Calculated properties

With DFT-LDA, we obtain for Ni₁₁AsSi₄ (P4/mmm) (intermediate defect pair) an electronic DOS in a window of about ±0.4 eV centered on the Fermi energy of 0.646 states/eV per atom.
Calculations on a neutral Ca vacancy (17-fold site) in Ca3Ag4Al7 (P-1) (28-atom cell) with r²SCAN+D3(BJ) yield an electronic DOS in a window of about ±0.4 eV centered on the Fermi energy of 0.344 states/eV per atom.
Calculations on the point defect Ag_Ir in Pt₂IrBa₆ (R3̄) (1-in-4 replacement) with v2-sregTM yield an electronic DOS in a window of about ±0.4 eV centered on the Fermi energy of 0.701 states/eV per atom.
Calculations on ZrWMo2S8 (P-6m2) with HSE06 hybrid DFT yield an electronic DOS in a window of about ±0.4 eV centered on the Fermi energy of 0.106 states/eV per atom.
With HSE06+D3(BJ), we obtain for a neutral Se interstitial in Ta2TiPt2Se10 (P1) (30-atom cell) an electronic DOS in a window of about ±0.4 eV centered on the Fermi energy of 0.231 states/eV per atom.
Calculations on a neutral O vacancy (next to 2 Ir and 1 Ru) in RuIrO4 (Cmmm) (24-atom cell) with DFT (PBEsol) yield an electronic DOS in a window of about ±0.4 eV centered on the Fermi energy of 0.537 states/eV per atom.
Calculations on the point defect Zn_Nb in cubic perovskite NbBaO₃ (1-in-8 replacement) with r2SCAN meta-GGA (remark: doubtful) yield an electronic DOS in a window of about ±0.4 eV centered on the Fermi energy of 0.283 states/eV per atom.
Calculations on Ni₄TiZrHfAs₄ (Pm) with r²SCAN+SOC (remark: doubtful: the average over energy may be far from the value at the Fermi level itself, and can even change the other way) yield an electronic DOS in a window of about ±0.4 eV centered on the Fermi energy of 0.372 states/eV per atom.